DFT results

formula	system	functional	remark	result
non-crystalline In–Ga–Zn oxide with [In]:[Ga]:[Zn] = 10:1:1	O atom (bonded to 2 In and 1 Ga; to 2 In, 1 Ga and 1 Zn without the defect; 3.08 Å from the defect) at an O vacancy with one H 2.6 Å away (charge -1; as H on metal; the missing O was bonded to 3 In; the metals nearest to the vacant site are In at 1.9 Å, In at 2.2 Å, In at 2.3 Å, In at 2.9 Å and Zn at 3.2 Å)	r2SCAN	not checked against measurements; a learned potential made the glass; it may ionize in a larger cell; metals trap two of the electrons, and in HSE06 such forms are almost never as stable as charge +1; without the cell's charged background, about 0.2 eV higher per unit of positive charge; with the core hole its sign may differ	O 1s binding energy shift in the initial-state approximation, relative to the O mean in the pristine film -0.06 eV; initial-state contribution to the O 1s binding energy shift, referenced to the same atom with no defect present 0.18 eV
amorphous indium-zinc oxide (2:1 In:Zn)	O atom (bonded to 4 In; 2.88 Å from the defect) at interstitial H (charge -1; as H on metal; nearest metals Zn at 1.9 Å, In at 2.0 Å, Zn at 2.1 Å, Zn at 2.8 Å and In at 3.3 Å)	r2SCAN	not checked against measurements; a learned potential made the glass; usually not the lowest form at this charge; without the cell's charged background, about 0.2 eV higher per unit of positive charge; with the core hole its sign may differ	O 1s binding energy shift in the initial-state approximation, relative to the O mean in the pristine film -0.17 eV; initial-state contribution to the O 1s binding energy shift, referenced to the same atom with no defect present -0.11 eV
non-crystalline In–Ga–Zn oxide with [In]:[Ga]:[Zn] = 1:2:1	O atom (bonded to 3 In and 1 Ga; 3.51 Å from the defect) at an O vacancy with one H 3.5 Å away (charge -1; as H on metal; the missing O was bonded to 1 In and 2 Ga; the metals nearest to the vacant site are In at 1.5 Å, Ga at 1.7 Å, In at 2.6 Å, Ga at 2.9 Å and Ga at 3.2 Å)	r2SCAN	not checked against measurements; a learned potential made the glass; metals trap two of the electrons, and in HSE06 such forms are almost never as stable as charge +1; without the cell's charged background, about 0.2 eV higher per unit of positive charge; with the core hole its sign may differ	O 1s binding energy shift in the initial-state approximation, relative to the O mean in the pristine film -0.17 eV; initial-state contribution to the O 1s binding energy shift, referenced to the same atom with no defect present -0.17 eV
amorphous In-Ga-Zn oxide (In:Ga:Zn = 2:1:2)	O atom (bonded to 2 In and 1 Ga; 3.27 Å from the defect) at interstitial H (charge +1; as a hydroxyl; nearest metals Zn at 2.4 Å, In at 2.7 Å, In at 2.7 Å, In at 2.8 Å and Zn at 2.9 Å)	r2SCAN	not checked against measurements; a learned potential made the glass; without the cell's charged background, about 0.2 eV higher per unit of positive charge; with the core hole its sign may differ	O 1s binding energy shift in the initial-state approximation, relative to the O mean in the pristine film -0.31 eV; initial-state contribution to the O 1s binding energy shift, referenced to the same atom with no defect present -0.14 eV
amorphous In-Zn oxide (In:Zn = 1:1)	O atom (bonded to 3 In and 1 Zn; to 3 In without the defect; 3.61 Å from the defect) at interstitial H (charge -1; as a hydroxyl; nearest metals Zn at 2.6 Å, Zn at 2.6 Å, In at 2.7 Å, In at 2.7 Å and Zn at 3.0 Å)	r2SCAN	not checked against measurements; a learned potential made the glass; it may ionize in a larger cell; metals trap two of the electrons, and in HSE06 such forms are almost never as stable as charge +1; includes a lasting rearrangement of the glass; without the cell's charged background, about 0.2 eV higher per unit of positive charge; with the core hole its sign may differ	O 1s binding energy shift in the initial-state approximation, relative to the O mean in the pristine film -0.02 eV; initial-state contribution to the O 1s binding energy shift, referenced to the same atom with no defect present 0.11 eV
amorphous indium-gallium oxide (1:5 In:Ga)	O atom (of a hydroxyl; neighbours Ga at 2.02 Å (which has 5 O), Ga at 2.15 Å (5 O), In at 2.32 Å (6 O); H at 0.991 Å; 0.99 Å from the defect) at interstitial H (charge +1; as a hydroxyl; nearest metals Ga at 2.5 Å, Ga at 2.6 Å, In at 2.8 Å, Ga at 2.8 Å and Ga at 2.8 Å)	r2SCAN	not checked against measurements; a learned potential made the glass; includes a lasting rearrangement of the glass; without the cell's charged background, about 0.2 eV higher per unit of positive charge; with the core hole its sign may differ	O 1s binding energy shift in the initial-state approximation, relative to the O mean in the pristine film 0.93 eV; initial-state contribution to the O 1s binding energy shift, referenced to the same atom with no defect present 0.98 eV
non-crystalline InGaZnO4	O vacancy holding two H (charge 0)	r2SCAN	not checked against measurements; a learned potential made the glass; with the core hole its sign may differ; some sites aren't minima in HSE06; some sites include a lasting rearrangement of the glass	initial-state O 1s binding energy shift (averaged over O atoms within 4 Å of the defect, relative to the same atoms in the defect-free structure, mean of 15 sites) 0.00 eV; initial-state O 1s BE shift (avg. over O within 4 Å of the defect vs. same atoms without it, min. of 15 sites) -0.12 eV; initial-state O 1s binding energy shift (averaged over O atoms within 4 Å of the defect, relative to the same atoms in the defect-free structure, maximum of 15 sites) 0.08 eV; 1σ spread over 15 sites of the initial-state O 1s core-level shift, site-averaged over O atoms within 4 Å of the defect, relative to those atoms without the defect 0.06 eV
amorphous In-Ga-Zn oxide (In:Ga:Zn = 4:1:1)	O atom (bonded to 1 In, 1 Ga and 2 Zn; 3.15 Å from the defect) at interstitial H (charge -1; as a hydroxyl; nearest metals In at 2.5 Å, In at 2.5 Å, Zn at 2.5 Å, In at 2.8 Å and In at 3.0 Å)	r2SCAN	not checked against measurements; a learned potential made the glass; metals trap two of the electrons, and in HSE06 such forms are almost never as stable as charge +1; includes a lasting rearrangement of the glass; without the cell's charged background, about 0.2 eV higher per unit of positive charge; with the core hole its sign may differ	O 1s binding energy shift in the initial-state approximation, relative to the O mean in the pristine film 0.72 eV; initial-state contribution to the O 1s binding energy shift, referenced to the same atom with no defect present 0.04 eV